Calculated properties

formula  system  theory  remark  result
methylated amorphous SiO2 with 2.8 Si-CH3/nm² and 1.4 OH/nm² (model of SiOCH)  reaction OH* + triazole → C2H2N3* + H2O (triazole = 1,2,4-triazole), 1.45 nm² cell  ωB97M-V//r2SCAN+rVV10  r2SCAN+rVV10 missed its lab check on barriers; one patch of a glass that a learned potential made; the slab may have a lower form  activation barrier (from the adsorbed state) 1.41 eV; transition-state energy (relative to the separated reactants) 0.42 eV
H-terminated Si(110) (one H per surface Si atom)  etch step (*Si)(*SiH)2SiH + HBr(g) → (*Si)(*SiH)SiHBr + *SiH2 (HBr breaking the Si-Si chain bond), 1.25 nm² cell  HSE06-D3(BJ)//r2SCAN+rVV10  r2SCAN+rVV10 missed its lab check on barriers  activation barrier (from the adsorbed state) 1.68 eV; transition-state energy (relative to the separated reactants) 1.48 eV; reverse barrier 1.47 eV; overall barrier (largest rise from any state to a later one) 1.68 eV
bare anatase TiO2(101)  etch step SF6(g) → F (on 1 Ti) + SF5 (on 1 O) (SF6 breaking its S-F bond), 1.16 nm² cell  RPBE//r2SCAN+rVV10  not checked against measurements  activation barrier (from the adsorbed state) 2.47 eV; transition-state energy (relative to the separated reactants) 2.70 eV; reverse barrier 2.81 eV; overall barrier (largest rise from any state to a later one) 2.70 eV
Si0.5Ge0.5(100)(2×1) with one F per dimer atom  etch step (*Si)2(*SiF)GeF + HF(g) → (*Si)2GeF2 + *SiHF (HF breaking the Ge-Si dimer bond), at a site where one Ge atom starts bonded to F at 1.74, Si at 2.40, Si at 2.41, Si at 2.46 Å, 1.22 nm² cell  r2SCAN+rVV10  this method missed its lab check on barriers; one random arrangement of the alloy  activation barrier (from the adsorbed state) 1.58 eV; transition-state energy (relative to the separated reactants) 1.11 eV; reverse barrier 1.98 eV
hydrogen-covered 4H-SiC(11-20)  reaction CH3(g) + H* → CH4(g) (abstraction by a radical) at a surface Si atom, 1.07 nm² cell  ωB97M-V//r2SCAN+rVV10 with a CCSD(T) cluster correction  r2SCAN+rVV10 missed its lab check on barriers  activation barrier (from the adsorbed state) 0.37 eV; transition-state energy (relative to the separated reactants) 0.21 eV; reverse barrier (from the adsorbed products) 1.10 eV; overall barrier (largest rise from any state to a later one, desorption included) 0.37 eV
bare Ru(0001)  reaction Ru(dmbd)(CO)3 → C9H9O3Ru* + H* (by C-H scission; Ru(dmbd)(CO)3 = tricarbonyl(2,3-dimethylbutadiene)ruthenium), 1.01 nm² cell  rev-vdW-DF2//r2SCAN+rVV10  r2SCAN+rVV10 missed its lab check on barriers  activation barrier (from the adsorbed state) 0.31 eV; transition-state energy (relative to the separated reactants) -3.18 eV
amorphous Al2O3 with 7.2 OH per nm²  reaction C8H17S* + H* → OctSH at a full inhibitor layer of 1-octanethiol (bound by OctSH + OH* → C8H17S* + H2O; 4.5 per nm²), 1.11 nm² cell  r2SCAN+rVV10  this method missed its lab check on layers' densities and losses; one patch of a glass that a learned potential made; the saddle may be that of another motion; the slab has a lower form  activation barrier 1.20 eV
bare molybdenum(110)  reaction ZnEt2 → ZnEt* + Et* (ZnEt2 = diethylzinc), 1.12 nm² cell  optB88-vdW//r2SCAN+rVV10  r2SCAN+rVV10 missed its lab check on barriers; the saddle may be that of another motion  activation barrier (from the adsorbed state) 0.01 eV; transition-state energy (relative to the separated reactants) -1.67 eV
a-Si3N4 surface bearing 4.3 NH2 groups and 4.3 NH groups per nm²  reaction N-H* + RuCp2 → N-Ru(C5H5)* + CpH (RuCp2 = bis(cyclopentadienyl)ruthenium), 1.16 nm² cell  rev-vdW-DF2//r2SCAN+rVV10  r2SCAN+rVV10 missed its lab check on barriers; its edge-sharing tetrahedra may be unusually reactive; one patch of a glass that a learned potential made; the slab has a lower form  activation barrier (from the adsorbed state) 2.42 eV; transition-state energy (relative to the separated reactants) 1.72 eV
otherwise clean Si0.75Ge0.25(001)-2×1  reaction H* + H* → H2(g) (recombinative desorption) at the two atoms of one dimer (Si-H and Si-H), 2.41 nm² cell  RPBE//r2SCAN+rVV10  r2SCAN+rVV10 missed its lab check on barriers; one random arrangement of the alloy  activation barrier 2.30 eV; reverse barrier (from the adsorbed products) 0.67 eV
Al3O3N with an amorphous structure  reaction Al-N + H2O → Al-OH + H-N of one molecule with one Al-N bond, at one 1.87 Å bond picked for a low transition state, with the attacked Al bonded to 3 O and 1 N, and the leaving N to 4 Al at angles of 87°, 116° and 129° to the bond  r2SCAN on r2SCAN+rVV10 geometries  barely checked against measurements; a learned potential made the glass; other bonds change too; probably about 0.2 eV too low, to judge by coupled cluster on molecules; the search is unsure in glasses with a metal; includes the molecule's move from another atom, where it may react more easily; the attacked bond doesn't fully break  activation barrier (from the molecule's lowest state beside the bond) 0.47 eV
amorphous HfO2 with 6.7 OH/nm²  reaction O-H* + O-Hf(NMe2)3* → (O)2Hf(NMe2)2* + HNMe2 (later ligand exchange; following O-H* + Hf(NMe2)4 → O-Hf(NMe2)3* + HNMe2; the grafted Hf is bonded to one O and one OH of the surface), 1.19 nm² cell  rev-vdW-DF2//r2SCAN+rVV10  r2SCAN+rVV10 missed its lab check on barriers; one patch of a glass that a learned potential made  activation barrier 0.00 eV; reverse barrier (from the adsorbed products) 0.72 eV; overall barrier (largest rise from any state to a later one, desorption included) 0.55 eV
bare W(110)  reaction [C5H4N]* + Mo(PhEt)2 → [C5H4N]Mo(PhEt)* + PhEt (Mo(PhEt)2 = bis(ethylbenzene)molybdenum) at a full inhibitor layer of pyridine (bound by pyridine → C5H4N* + ½ H2; 4.7 per nm²), less one molecule per cell,, 1.48 nm² cell  r2SCAN+rVV10  not checked against measurements; from a constrained structure, not a true saddle; the top may be a constrained point on the way into the layer  activation barrier (from the adsorbed state) 2.64 eV
Cu2O(100) with 5.6 bridging OH per nm² (a model of copper's native oxide)  reaction C5H7O2* + H2 → Hacac + H* at a full inhibitor layer of acetylacetone (enol) (bound by Hacac + OH* → C5H7O2* + H2O; 2.8 per nm²), 1.43 nm² cell  rev-vdW-DF2//r2SCAN+rVV10  r2SCAN+rVV10 missed its lab check on layers' densities and losses; a higher saddle may lie on the way  activation barrier (from the adsorbed state) 0.97 eV; transition-state energy (relative to the separated reactants) 0.92 eV
H-covered AlN(0001)-2×2 with N adatoms  reaction Ga(CH3)3(g) + H* → Ga(CH3)2* + CH4(g) (exchange with a surface group; the molecule's C atom bonds to the surface group's H atom, and the rest of the molecule stays on the surface) at a surface N adatom, 1.00 nm² cell  r2SCAN+rVV10  not checked against measurements; a higher saddle may lie on the way  activation barrier (from the adsorbed state) 1.53 eV; transition-state energy (relative to the separated reactants) 0.48 eV; reverse barrier (from the adsorbed products) 1.68 eV
(0001) surface of LaF3  ligand transfer F* + Hhfac → hfac* + HF, which hands hfac to a top La atom (originally bonded to 9 F), 1.33 nm² cell  r2SCAN+rVV10  this method missed its lab check on barriers; the barrier may be largely the molecule's release from another site; the saddle may be that of another motion  activation barrier (from the adsorbed state) 0.82 eV; transition-state energy (relative to the separated reactants) -0.42 eV; reverse barrier (from the adsorbed products) 0.01 eV